First-principles data

| compound | space group | theory | volume [Å³ per atom] |
|---|---|---|---|
| C$_{12}$H$_{8}$CuN$_{6}$O$_{7}$ | C2/c, #15 | r2SCAN+rVV10 | 10.3 |
| Sc3Au11 | Immm | r2SCAN meta-GGA | 19.0 |